Computed values

According to derived from G₀W₀@r2SCAN (with r2SCAN's spin-orbit coupling added), As1 Ca3 Sb1 [R-3] has a computed distance of the quasiparticle gap (G₀W₀ with SOC) from 2.3 eV of 0.16 eV.